H16AsP3F4 (Cm) by PBE+D3(BJ) → energy relative to the composition-weighted average of H4PF and H4AsF in their P63mc forms 0.199 meV per atom